When NiCoFe2 (P4/mmm) is calculated with DFT (PBE), the density of states N(E) averaged over approximately E_F ± 0.2 eV is 1.222 states/eV per atom, the mean Fermi velocity ⟨v_F⟩ is 2.394 10⁵ m/s, the spin polarization near E_F is -75.47 %, the elastic stiffness constant C11 is 191.2 GPa, the elastic stiffness constant C12 is 201.2 GPa and the elastic stiffness constant C13 is 167.1 GPa.
When Cu3Pt(100) (P2/m) (4.2 Å film) is calculated with DFT (PBEsol), the density of states N(E) averaged over approximately E_F ± 0.2 eV is 0.671 states/eV per atom.
When CuAgCo2 (P4mm) is calculated with DFT (r2SCAN), the density of states N(E) averaged over approximately E_F ± 0.2 eV is 0.681 states/eV per atom, the mean Fermi velocity ⟨v_F⟩ is 4.170 10⁵ m/s, the spin polarization near E_F is -58.03 % and the largest local spin magnetic moment μ_spin is 1.964 μ_B.
When the (010) surface of MnP-type PtGe (Pnma) (9.2 Å film) is calculated with DFT (r2SCAN), the density of states N(E) averaged over approximately E_F ± 0.2 eV is 0.425 states/eV per atom.
When the (100) surface of TiTa2Nb2N5 (C2/m) (6.9 Å film) is calculated with DFT (PBE), the density of states N(E) averaged over approximately E_F ± 0.2 eV is 0.431 states/eV per atom.
We ran DFT (PBE) on W(111) (Pm-3n) (8.4 Å film) and found that its density of states N(E) averaged over approximately E_F ± 0.2 eV is 0.900 states/eV per atom.
When a (110)-cut slab of Au (about 13 Å thick, with Ag for the outermost Au) is calculated with DFT (LDA), the density of states N(E) averaged over approximately E_F ± 0.2 eV is 0.278 states/eV per atom.
When HfCu2P2 (P-3m1) is calculated with RPBE, the density of states N(E) averaged over approximately E_F ± 0.2 eV is 0.124 states/eV per atom.
We ran rev-vdW-DF2 on Sn2CuAu(010) (Pnnm) (14.6 Å film) and found that its density of states N(E) averaged over approximately E_F ± 0.2 eV is 0.399 states/eV per atom.
We ran DFT (r2SCAN) on Co2Ru(100) (C2/m) (9.0 Å film) and found that its density of states N(E) averaged over approximately E_F ± 0.2 eV is 1.166 states/eV per atom, its spin polarization near E_F is -14.78 % and its largest local spin magnetic moment μ_spin is 2.022 μ_B.
We ran DFT (PBE) on NiCoSi2(001) (P21) (13.4 Å film) and found that its density of states N(E) averaged over approximately E_F ± 0.2 eV is 0.494 states/eV per atom.
When the (001) surface of Li (Fm-3m) (15.1 Å film) is calculated with revPBE, the density of states N(E) averaged over approximately E_F ± 0.2 eV is 0.516 states/eV per atom.
We ran DFT (LDA) on hexagonal close-packed Mg(0001) (12.8 Å film) (remark: doubtful: the k-mesh, or the interpolation on it, may be too coarse) and found that its density of states N(E) averaged over approximately E_F ± 0.2 eV is 0.484 states/eV per atom.
When AgCa(100) (Cmcm) (6.2 Å film) is calculated with PBE+D3(BJ), the density of states N(E) averaged over approximately E_F ± 0.2 eV is 0.620 states/eV per atom.
We ran DFT (PBEsol) on TiZrGe2Si2 (C2) and found that its density of states N(E) averaged over approximately E_F ± 0.2 eV is 0.354 states/eV per atom.
We ran optB88-vdW on a (001)-cut slab of NiSi (about 9 Å thick) and found that its density of states N(E) averaged over approximately E_F ± 0.2 eV is 0.316 states/eV per atom.